formula; functional; valence band step from SrTiO3 to SrSnO3 [eV]; conduction band step from SrTiO3 to SrSnO3 [eV]
orthorhombic SrSnO3(001)/cubic SrTiO3(110), coincidence cell 2; r²SCAN+rVV10 with HSE06 band edges; -0.334; -0.0957